First-principles data

rhombohedral Hf3N8Sc5 (R-3m) | optB88-vdW | average DOS within approximately ±0.4 eV of the Fermi level: 0.205 states/eV per atom
tetragonal Al5RhTi (P4/mmm), Ir atom occupying a Rh lattice site (Ir(Rh)), 1 in 4 | MS0 | average DOS within approximately ±0.4 eV of the Fermi level: 0.375 states/eV per atom